DFT results

Crystal & Space group & Functional & Theoretical bandgap [eV] & experiment \\
\hline
YO & Fddd, #70 & r2SCAN & 0.00 & - \\
BaAg2SnS4 & I222, #23 & HSE06 & 1.39 & band gap = 1.88 eV (orthorhombic, single crystal) \\
Pb2PdBr6 & P2_1/c, #14 & HSE06 & 2.39 & - \\
BaNiPdSb2 & I-4m2, #119 & HSE06 & 0.00 & - \\